formula  system  functional  remark  result
aqueous-phase reaction of Si(OH)<sub>3</sub>-OH with H<sub>3</sub>PO<sub>4</sub> and H<sub>3</sub>O⁺ that breaks the Si–O bond  explicit solvation by 3 extra waters, 1 molar etchant in preassociated form, associative channel  ωB97M-V/SMD//B3LYP-D4  this method missed its lab check; the change with temperature is unreliable  Gibbs free energy of activation ΔG‡ at 80 °C for the greatest climb from the reactants or any previously reached minimum 68.1 kJ/mol; decadic logarithm of the Eyring–Polanyi rate per bond in s⁻¹ at 80 °C with the pre-formed etchant complex at 1 mol dm⁻³ 2.8; Gibbs free energy of activation ΔG‡ at 160 °C for the greatest climb from the reactants or any previously reached minimum 85.3 kJ/mol; decadic logarithm of the Eyring–Polanyi rate per bond in s⁻¹ at 160 °C with the pre-formed etchant complex at 1 mol dm⁻³ 2.7
scission of the germanium–oxygen bond in Ge(OH)<sub>3</sub>-OSiH<sub>3</sub> (a molecular model for the oxide of SiGe) by HF in water  with 2 extra explicit water molecules and 1 M etchant, via an associative route  ωB97M-V/SMD//B3LYP-D4  this method missed its lab check; the change with temperature is unreliable  Gibbs free energy of activation ΔG‡ at 80 °C for the greatest climb from the reactants or any previously reached minimum 47.1 kJ/mol; log₁₀(k<sub>TST</sub>/s⁻¹) per bond (80 °C, [etchant] = 1 M) 5.9